orthorhombic In2Al2N3Sb (Pmm2)
functional: DFT (LDA)
N(E) within ~0.2 eV of E_F: 0.209 states/eV per atom

MAX-phase Zr2InN, (0001) in-plane biaxial strain of +1.5%, no out-of-plane cell relaxation
functional: r2SCAN+SOC
N(E) within ~0.2 eV of E_F: 0.426 states/eV per atom
strain-induced change in total energy: 7.759 meV atom⁻¹
average in-plane stress (tensile positive): 4.559 GPa

orthorhombic Mo2PtB2 (Immm)
functional: optPBE-vdW
N(E) within ~0.2 eV of E_F: 0.437 states/eV per atom

tetragonal Mg5InZn (P4/mmm)
functional: DFT (LDA)
remark: doubtful: the k-mesh, or the interpolation on it, may be too coarse
N(E) within ~0.2 eV of E_F: 0.415 states/eV per atom

tetragonal ZrNbSe4 (I-4m2), [001] axis strained by -1.5%, remaining dimensions unchanged
functional: DFT (r2SCAN)
N(E) within ~0.2 eV of E_F: 0.458 states/eV per atom
directionally averaged bare plasma frequency: 2.632 eV
intraband plasma frequency ω_p (E ∥ ab): 2.965 eV
bulk resistivity × MFP, directional mean: 27.89 10⁻¹⁶ Ω m²
ρλ perpendicular to the c-axis: 22.32 10⁻¹⁶ Ω m²
product of resistivity and electron mean free path along the c direction: 55.68 10⁻¹⁶ Ω m²

tetragonal Pd2PtCu (P4/mmm)
functional: PBEsol+SOC
N(E) within ~0.2 eV of E_F: 1.346 states/eV per atom
average Fermi velocity: 2.659 10⁵ m/s

fluorite-type PtSn2 (Fm-3m)
functional: rMS-RPBEl
N(E) within ~0.2 eV of E_F: 0.320 states/eV per atom
average Fermi velocity: 9.223 10⁵ m/s

orthorhombic PtCuPSe2 (Cmc2_1)
functional: DFT (r2SCAN)
N(E) within ~0.2 eV of E_F: 0.109 states/eV per atom

orthorhombic NbTi3N4 (Pmmm)
functional: HISS
N(E) within ~0.2 eV of E_F: 0.323 states/eV per atom

hexagonal ZrZnCu (P-6m2)
functional: AM05+SOC
N(E) within ~0.2 eV of E_F: 0.585 states/eV per atom
average Fermi velocity: 4.262 10⁵ m/s

orthorhombic AuAg3 (Pmm2)
functional: SCAN+rVV10
N(E) within ~0.2 eV of E_F: 0.239 states/eV per atom
average Fermi velocity: 11.88 10⁵ m/s

tetragonal TaPt (P4/nmm)
functional: DFT (LDA)
N(E) within ~0.2 eV of E_F: 0.472 states/eV per atom
average Fermi velocity: 5.547 10⁵ m/s
modulus of rigidity (Hill average): 89.98 GPa
polycrystalline Young's modulus (Hill): 242.8 GPa
elastic modulus C11: 327.1 GPa
elastic modulus C12: 278.6 GPa

trigonal PdInSb (P3m1)
functional: DFT (r2SCAN)
N(E) within ~0.2 eV of E_F: 0.417 states/eV per atom
average Fermi velocity: 9.535 10⁵ m/s
directionally averaged bare plasma frequency: 7.369 eV
intraband plasma frequency ω_p (E ∥ ab): 8.152 eV
intraband plasma energy for polarisation parallel to the c axis: 5.477 eV
bulk resistivity × MFP, directional mean: 9.625 10⁻¹⁶ Ω m²

tetragonal TiPdAu (I4mm)
functional: SCAN
N(E) within ~0.2 eV of E_F: 0.423 states/eV per atom
average Fermi velocity: 4.307 10⁵ m/s

tetragonal SrPtAs (I4_1md)
functional: WC
N(E) within ~0.2 eV of E_F: 0.397 states/eV per atom

orthorhombic ScGe2 (Cmcm)
functional: HSEsol
N(E) within ~0.2 eV of E_F: 0.320 states/eV per atom